First-principles data

r2SCAN meta-GGA run on SrZrO3 (Pnma), (010) surface finished: specific surface energy = 1.25 J m-2
r2SCAN meta-GGA run on Zr4MnCu (I422), (110) surface finished: specific surface energy = 1.80 J m-2
HSE06 hybrid DFT run on SnGe₂O₆ (C2/c) finished: theoretical E_gap = 4.22 eV
r2SCAN+U run on Na₃Cu(CO₃)(PO₄) (P2₁/m) finished: maximum local magnetic moment = 0.73 μB, spontaneous magnetization = 0.00 T, E(lowest non-FM order) − E(FM) = -9 meV per magnetic atom